Calculated properties

the Mg3La2Li (02-21) surface in R-3m, No. 166 was studied in DFT (r2SCAN), where its surface energy γ equals 0.79 J/m^2.
Within r2SCAN, for the best-conducting or the mean polarisation, LaSrC4 in I41/amd, No. 141 is found to have a photon energy for an interband contribution of 1 to the imaginary permittivity (light polarized along the best-conducting direction or polarization-averaged) of 0.49 eV and a lowest plasmon energy (best-conducting or mean polarization) of 1.92 eV.
Within r2SCAN+rVV10, Rb2Te2 in Pbam, No. 55 is found to have a calculated E_P at the smallest direct gap of 0.00 eV.
Zr2ScYN4 in R-3m, No. 166 (spin-orbit: if heavy) was studied in isotropic Eliashberg theory in r2SCAN, where its r2SCAN-based isotropic Migdal–Eliashberg critical temperature corrected for spin-orbit interaction where applicable equals 2.0 K.
Within r2SCAN+rVV10, TlRb2P7 in P1, No. 1 is found to have a formation energy from the elements of -0.32 eV atom⁻¹.
Within DFT (r2SCAN), AuSiAs in R3m, No. 160 is found to have a volume of 22.6 Å3/atom.
Ga3Si2As3 in R3m was studied in DFT (r2SCAN), where its calculated energy gap equals 0.55 eV.
α-V2CoO6 was studied in r2SCAN+U, where its mass per unit volume equals 4.24 g cm⁻³ and its energy relative to competing phases equals -4 meV atom⁻¹.